[r2SCAN] Tb3Mn2Co7 (space group R-3m): formation energy = -0.14 eV/atom